[LAK on r²SCAN geometries] Si3Ge (P-4m2) with a substitutional Bi concentration of 2.5×10²⁰/cm³ (2.08% of Ge lattice sites), atomically ordered alloy, neutral dopants on a regular lattice, r2SCAN cell of the dopant-free crystal, SOC off (remark: not checked against measurements; the sampled k-points may miss some valleys): EF − EC (undoped host with the same number of electrons in jellium) = 0.225 eV
[RPBE//rev-vdW-DF2] surface reaction PtCl2(CO)(a) → PtCl2(a) + CO(a) over Si-terminated PtSi(011) (axes b < a < c): activation energy from the adsorbed reactant = 1.37 eV
[CCSD(T)//ωB97X-D3(BJ)] electron-induced dipolar dissociation of gaseous NbF2Cl2 into F⁻ and NbFCl2⁺ (remark: not checked against measurements): reaction threshold energy from thermochemistry at 0 K = 10.40 eV
[ωB97M-V/SMD//B3LYP-D4 with 12 explicit outer waters plus a DLPNO-CCSD(T) correction found without them] uptake of Cl⁻ and H⁺ by [GeCl3(OH)3]²⁻ in water to form [GeCl4(OH)2]²⁻ with loss of H2O (remark: not checked against measurements, and ωB97M-V/SMD's mean absolute error on binding constants is 1.8 log units; a species often fell apart among outer waters): logarithm of the equilibrium constant (log_10 K) at 25 °C = 0.0
[harmonic transition-state theory on r²SCAN+rVV10//rev-vdW-DF2] surface reaction Mo(cyclo[CCHCHCHCHCH])(C6H6)(ads) → Mo(C6H6)(ads) + cyclo[CCHCHCHCHCH](ads) on Mo3Si(110) (Si termination) (remark: the same calculation in rev-vdW-DF2 missed its lab check on barriers): log₁₀ of the forward rate constant kf (s⁻¹) at 200 °C = 8.8, log₁₀ of the forward rate constant kf (s⁻¹) at 300 °C = 9.5, log₁₀ of the forward rate constant kf (s⁻¹) at 400 °C = 10.0, lg(k_rev/s⁻¹) at 300 °C, site-normalised, unit coverages = 3.7
[hybrid DFT (HSE06)] sinoite (disilicon dinitride oxide), Va_N–Va_Si complex, charge +1, spin 1, about C1 symmetry, nucleus: Si with 1 O at 1.62 Å and 3 N at 1.72 to 1.74 Å, 1.72 Å from the atom with the most spin, mean of 2 alike: net unpaired spin inside the atomic Voronoi polyhedron = 0.006 electrons, s contribution to the site's PAW-sphere spin magnetisation = -0.004 electrons, p-projected spin magnetization within the atom's PAW sphere = -0.007 electrons, Nd↑ − Nd↓ in the atom's PAW sphere = 0.007 electrons
[r²SCAN+rVV10] short-circuited Ru(0001)/Pca2_1-HfO2(111)/Ru(0001) heterostructure, 6 cation planes thick, hcp Ru strained to fit the film, abrupt single-domain model, polarization counted from cubic fluorite, at the interface that the polarization points away from (remark: not checked against measurements): interfacial O–Ru contact density (O in the film, Ru in the electrode) = 11.1 per nm², length of the shortest contact between oxygen in the film and ruthenium in the electrode = 1.98 angstrom, average O–Ru contact length (O in the film, Ru in the electrode) = 2.21 angstrom, interfacial Hf–Ru contact density (Hf in the film, Ru in the electrode) = 33.4 per nm², length of the shortest contact between hafnium in the film and ruthenium in the electrode = 2.97 angstrom, average Hf–Ru contact length (Hf in the film, Ru in the electrode) = 3.44 angstrom
[transition-state theory on HSE06-D3(BJ)//r²SCAN+rVV10] H-covered diamond(001)-2×1, reaction H(g) + H* → H2(g) (abstraction by a radical) at a surface C atom, 1.01 nm² surface cell (remark: r2SCAN+rVV10 missed its lab check on barriers): log10 r (r in s⁻¹ per free site), from the gas phase at 1 Torr and 700 °C = 4.5, log10 r (r in s⁻¹ per free site), from the gas phase at 1 Torr and 900 °C = 4.7, log10 r (r in s⁻¹ per free site), from the gas phase at 1 Torr and 1100 °C = 4.9
[r²SCAN+rVV10 with HSE06 band edges] rhombohedral germanium telluride, vanadium at the Ge position, under the most favourable growth conditions for the dopant, Δμ_V = -1.49 eV and Δμ_Ge = 0 eV relative to the elemental phases (remark: not checked against measurements): formation energy E_f of the defect with charge 0 for a Fermi level at the top of the valence band = 0.77 eV, midgap formation energy = 0.77 eV
[rev-vdW-DF2] the reaction C2H2* → CHC* + H* on Al/Rh-terminated RhAl(110) (remark: not checked against measurements): energy change of the surface reaction, each species adsorbed on its own = 0.45 eV
[HSE06 on r²SCAN+rVV10 geometries] In2S3 analogue of monolayer α-In2Se3, at +2% biaxial strain, in a form with sixfold metals and the middle anion centred (AbCaB), on the polar form's lattice (remark: not checked against measurements): relative energy (polar phase set to zero) = 221.27 meV per 5-atom cell
[harmonic transition-state theory on r²SCAN+rVV10//rev-vdW-DF2] surface reaction CCCHCHCHO* + O* ⟶ CCCHCCHO* + OH* on the Cu(111) slab (remark: the same calculation in rev-vdW-DF2 missed its lab check on barriers): log₁₀(k1/s⁻¹), forward step, per site with θ = 1 for each adsorbed reactant, T = 200 °C = 6.0, log₁₀(k1/s⁻¹), forward step, per site with θ = 1 for each adsorbed reactant, T = 300 °C = 7.2, log₁₀(k1/s⁻¹), forward step, per site with θ = 1 for each adsorbed reactant, T = 400 °C = 8.0, lg(k_rev/s⁻¹) at 300 °C, site-normalised, unit coverages = 4.1
[ωB97X-D3(BJ)] gaseous TaCl4(NMe2)⁺, doublet, cation of: tetrachloro(dimethylamido)tantalum: θ_max(Cl–Ta–N) = 125 degrees
[rev-vdW-DF2] subsurface interstitial B under the Al-terminated θ-CuAl2(001) surface, 1.4 B atoms/nm², most stable site 2.15 to 4.3 Å deep: largest atomic displacement in the host lattice = 0.81 angstrom, host-lattice distortion energy E_dist = 0.90 eV
[r²SCAN+SOC + Boltzmann transport with a constant relaxation time] RbAg5Se3 in P4/nbm, r2SCAN structure (remark: the same calculation in r2SCAN missed its lab check on Hall coefficients for a constant mean free path; its Fermi surface is small, so slight doping could change this greatly; a component's sign depends on the scattering that is assumed; so anisotropic that a polycrystal's value can lie far from the mean): normal Hall coefficient at 295 K (low field along a, negative for n-type conduction) = -905 ×10⁻¹⁰ m³/C, ordinary weak-field Hall coefficient at 295 K with the field along the c axis (negative for electron-like carriers) = -664 ×10⁻¹⁰ m³/C, ordinary Hall coefficient R0 in the weak-field limit at 295 K, averaged over directions (negative for electron-like carriers) = -825 ×10⁻¹⁰ m³/C
[r²SCAN+rVV10] wurtzite AlN with Hf on 6.25% of the cation sites and compensating vacancies on 2.08% of the cation sites, (0001) film at -3% biaxial strain, one quasi-random Al44Hf3N48 cell, single domain (remark: not checked against measurements): e33 piezoelectric coefficient = 1.10 C m⁻², e31 piezoelectric coefficient = -0.73 C m⁻², e15 piezoelectric coefficient = -0.56 C m⁻², effective piezoelectric stress coefficient e31,f of a clamped film = -1.03 C m⁻²